DFT results

According to DFT-PBE, the (001) surface of Ni3Sn4 in C2/m (15.0 Å film) (remark: doubtful: it includes the strain energy of another functional's geometry) has an E_surf of 0.82 J/m^2.

At the LDA (VWN) level, the cubic MnZn (110) surface in Pm-3m (slab thickness = 10.4 Å) (remark: doubtful: it includes the strain energy of another functional's geometry) shows an E_surf of 2.14 J/m^2.

At the PET-OMat-S (machine-learned potential) level, the tetragonal Nb₅CN₄ (001) surface in I4/m (slab thickness = 6.6 Å) shows an E_surf of 1.02 J/m^2.

According to DFT (LDA), the B1 PbSe (110) surface (slab thickness = 8.8 Å) (remark: doubtful: it includes the strain energy of another functional's geometry) has an E_surf of 0.44 J/m^2.